r2SCAN+U, scaled to measurement gives spinel ZnSc2O4 an energy of Mn²⁺'s emission from r2SCAN+U of 2.60 eV.
the study of adsorption in BEEF-vdW (on RPBE's structures) predicts that the (20-1) surface of V3S4 in C2/m has a spread of the adsorption energy of H over BEEF-vdW's ensemble of 0.13 eV.